We ran PBEsol on HSE06 geometries on a B atom occupying a C lattice site (BC) in 3C-carborundum (3C polytype, charge +1, spin 1, about C3v symmetry, nucleus: Si with 3 C at 1.86 to 1.88 Å and 1 B at 2.02 Å, 2.02 Å from the atom with the most spin, mean of 3 alike) (remark: the ground state is unsure) and found that its N↑ − N↓ in the atom's Voronoi cell is 0.077 electrons.